| crystal | symmetry | functional | theoretical widest gap near the Fermi level [eV] | theoretical gap between filled and empty levels [eV] |
|---|---|---|---|---|
| SnSi5 | Fmm2 | HSE06 | 0.687 | 0.687 |